Calculated properties

Crystal  Case  Method  Remark  Result
H-covered InN(000-1)  reaction Ga(CH3)3(g) + H* → Ga(CH3)2* + CH4(g) (exchange with a surface group; the molecule's C atom bonds to the surface group's H atom, and the rest of the molecule stays on the surface) at a surface N atom, H on three top atoms in four, 1.30 nm² cell  ωB97M-V//r2SCAN+rVV10  not checked against measurements  ΔE‡ (from the adsorbed state) 1.85 eV; ΔE_TS with reactants at infinite separation as reference -0.09 eV; barrier for the back reaction of the adsorbed products 0.88 eV
gaseous PdBr2  name: palladium dibromide  G0W0@ωB97X-D3(BJ)//ωB97X-D3(BJ)  not checked against measurements  IE of occupied level 1, numbered from the top with degenerate levels merged 9.7 eV; IE of occupied level 2, numbered from the top with degenerate levels merged 10.1 eV; IE of occupied level 3, numbered from the top with degenerate levels merged 10.3 eV; IE of occupied level 4, numbered from the top with degenerate levels merged 10.4 eV; IE of occupied level 5, numbered from the top with degenerate levels merged 12.1 eV; IE of occupied level 6, numbered from the top with degenerate levels merged 12.7 eV